With PET-OMat-S (machine-learned potential), we obtain for Zr2SSe3 (space group P-3m1) (P-3m1 order with 25% unlike pairs) (remark: doubtful: it includes the strain energy of another functional's geometry) an energy relative to the P3m1 order of -0.071 meV/atom.
Calculations on InAlN2 (space group Pna21) with HSE06@PBE yield a calculated band gap of 2.73 eV. When Al0.5In0.5N (alloy, wurtzite, P63mc) is measured, the optical gap is 2.56 eV (film, sputtered on sapphire, degenerate n-type 10^20-10^21 cm-3, Burstein-Moss shifted).
Calculations on HfTiN2 (space group P4/mmm) with WC yield a density of states within about 0.2 eV of the Fermi level of 0.399 states/eV per atom and a mean Fermi velocity of 7.573 10⁵ m/s.
Calculations on alpha-quartz SiO2 (+2% biaxial strain in the (0001) plane) with rev-vdW-DF2 yield an energy relative to the unstrained cell of 3.123 meV/atom and a mean in-plane stress, positive in tension of 2.128 GPa.
With DFT-LDA, we obtain for AlN (+1.6% biaxial strain in the (10-10) plane, other dimensions held) an energy relative to the unstrained cell of 7.690 meV/atom and a mean in-plane stress, positive in tension of 7.526 GPa.
Calculations on Al2ScInN4 (space group P2/m) (+0.8% uniaxial strain along [001]) with GW (G0W0@PBEsol) yield a calculated band gap of 2.98 eV.
Calculations on MnC2O6 (space group P21/c) (-1.2% biaxial strain in the (001) plane) with r²SCAN+D3(BJ) yield a largest spin moment on one atom of 2.999 μB, an energy relative to the unstrained cell of 0.440 meV/atom and a mean in-plane stress, positive in tension of -0.233 GPa.
Calculations on ScAg2 (space group I4/mmm) with DFT-LDA (remark: doubtful: it includes the strain energy of another functional's geometry) yield a formation energy of -0.37 eV/atom.
With revTPSS, we obtain for GaBAsSb (space group R3m) (remark: doubtful) a density of states within about 0.2 eV of the Fermi level of 0.346 states/eV per atom.
With r2SCAN meta-GGA, we obtain for Al2ZrO5 (space group Cmcm) (+1.12% shear strain between [100] and [001]) a mean distance to the nearest neighbour of 1.882 Å, a shortest distance from Zr to its first shell of neighbours of 2.000 Å and a longest distance from Zr to its first shell of neighbours of 2.275 Å.
Calculations on CuAlSn2O6 (space group R3) with GGA-PBEsol yield a formation energy of -1.75 eV/atom.
With EAM (force field), we obtain for Cu4CoPtNi2 (space group P4mm) (remark: doubtful: it relaxed to a cell whose proportions differ from the given one's by over 8%) an elastic constant C11 of 102.3 GPa, an elastic constant C12 of 152.3 GPa, an elastic constant C13 of 115.7 GPa, an elastic constant C33 of 163.0 GPa and an elastic constant C44 of 78.48 GPa.